First-principles data

According to r2SCAN+rVV10, Co2Cr (Cmcm, no. 63) (remark: doubtful: a missing or small moment may come from starting with too little spin, or none) has an enthalpy of formation of 0.28 eV atom⁻¹.
According to DFT-HSE06, Hg2Se6SnZn3 (C2, no. 5) (remark: doubtful: it includes the strain energy of another functional's geometry) has an enthalpy of formation of -0.37 eV atom⁻¹.
At the LAK level, Ba3Ga3O14SbSi2 (P321, no. 150) (remark: doubtful: it includes the strain energy of another functional's geometry) shows an enthalpy of formation of -2.79 eV atom⁻¹.
According to MACE-MPA-0 (machine-learned potential), AcBiCd2O6 (R3, no. 146) has an enthalpy of formation of -1.74 eV atom⁻¹.
According to DFT-PBEsol, Al3In2N2Sb3 (Cm, no. 8) has an enthalpy of formation of -0.15 eV atom⁻¹.
According to DFT-PBEsol, InMgRbTe2 (Cmme, no. 67) has an enthalpy of formation of -0.57 eV atom⁻¹.
At the DFT-r2SCAN level, Co2Mo3Pt2Ta (Fmm2, no. 42) shows an enthalpy of formation of -0.16 eV atom⁻¹.
According to TM, PbO2 (Fm-3m) (remark: doubtful: it includes the strain energy of another functional's geometry) has an enthalpy of formation of -0.90 eV atom⁻¹. When PbO2 (P42/mnm) is measured, the formation enthalpy is -274.47 kJ/mol, or -0.94823 eV/atom (298 K).
According to DFT-r2SCAN, Ag2PdSn4 (C2/m, no. 12) has an enthalpy of formation of -0.08 eV atom⁻¹.
According to DFT-r2SCAN, AsLa4S3 (R-3m, no. 166) has an enthalpy of formation of -2.31 eV atom⁻¹.
According to DFT-PBEsol, Fe10CoPd (P-1) has an enthalpy of formation of 0.04 eV atom⁻¹.
At the r2SCAN+D3(BJ) level, C3H5N3O8 (Cmc2_1, no. 36) shows an enthalpy of formation of -0.29 eV atom⁻¹.
At the r2SCAN+rVV10 level, C28H24N2O4Te4 (P-1, no. 2) shows an enthalpy of formation of -0.08 eV atom⁻¹.
According to SevenNet-l3i5 (machine-learned potential), VMoNi8 (Pmmm) has an enthalpy of formation of -0.11 eV atom⁻¹.
According to PET-MAD-S 1.6 (machine-learned potential), N2V2WZr (I-4m2, no. 119) has an enthalpy of formation of -0.90 eV atom⁻¹.
At the DFT (LDA) level, Cl6MnRu (C2/m, no. 12) (remark: doubtful: it includes the strain energy of another functional's geometry) shows an enthalpy of formation of -0.91 eV atom⁻¹.
According to PET-OMat-S (machine-learned potential), NNb2Zr (P4/nmm, no. 129) has an enthalpy of formation of -0.86 eV atom⁻¹.
At the DFT-r2SCAN level, B6Ga2N5P3 (P3m1, no. 156) shows an enthalpy of formation of -0.37 eV atom⁻¹.
At the DFT (LDA) level, N3NbTaV (P3m1, no. 156) (remark: doubtful: it includes the strain energy of another functional's geometry) shows an enthalpy of formation of -1.58 eV atom⁻¹.
According to SevenNet-l3i5 (machine-learned potential), AuGaTeSe (P4mm) has an enthalpy of formation of -0.15 eV atom⁻¹.
According to DFT-HSE06, Eu2Pt6Si (C2/m, no. 12) (remark: doubtful: it includes the strain energy of another functional's geometry) has an enthalpy of formation of -0.87 eV atom⁻¹.
According to PET-MAD-S 1.6 (machine-learned potential), Pb2MgSnSe2S2 (Pm) has an enthalpy of formation of -0.79 eV atom⁻¹.
At the SevenNet-0 (machine-learned potential) level, OPb (P6_3mc, no. 186) (remark: doubtful: it includes the strain energy of another functional's geometry) shows an enthalpy of formation of -0.97 eV atom⁻¹. In experiments on OPb (litharge, P4/nmm), the formation enthalpy is -219 kJ/mol (298 K).
According to DFT-PBEsol, Pb4GeTe5 (I4) has an enthalpy of formation of -0.30 eV atom⁻¹.